- Tc$_4$O$_{11}$F$_6$ [P$\bar{1}$]: r2SCAN+rVV10 magnetic moment 0.00 μ_B/atom
- BaPdBi2 [P4/nmm]: r²SCAN magnetic moment 0.00 μ_B/atom
- RbAu [Fm$\bar{3}$m]: r2SCAN+rVV10 magnetic moment 0.00 μ_B/atom
- Ca$_3$CTe [Pm$\bar{3}$m]: r²SCAN magnetic moment 0.00 μ_B/atom
- CrV4CN4 [Amm2]: r²SCAN magnetic moment 0.00 μ_B/atom
- MgTiH$_4$ [P4/mmm]: r²SCAN magnetic moment 0.00 μ_B/atom
- NaTlF$_4$ [P4/mmm]: r2SCAN+rVV10 magnetic moment 0.00 μ_B/atom
- LaAu$_3$In$_4$ [P4/nmm]: r²SCAN magnetic moment 0.00 μ_B/atom
- Na$_9$H$_4$F$_5$ [Pmmn]: HSE06+D3 magnetic moment 0.00 μ_B/atom
- Rb$_2$CdBr$_4$ [I4/mmm]: r2SCAN+rVV10 magnetic moment 0.00 μ_B/atom
- ZnIn$_2$Br$_4$ [P2$_1$]: r2SCAN+rVV10 magnetic moment 0.00 μ_B/atom
- CsMo2SbO8 [Pcc2]: r²SCAN magnetic moment 0.00 μ_B/atom